Crystal & Symmetry & System & Functional & Result \\
\hline
AgVF6 & C2/m & (100) surface, 7.8 Å film & r²SCAN & calculated band gap 1.13 eV \\
InGaAl5P7 & R3m & neutral Al vacancy (site 4 of 5), 42-atom cell & BEEF-vdW & calculated widest gap in the density of states around E$_F$ 1.129 eV; calculated gap between the highest occupied and lowest unoccupied levels 0.000 eV \\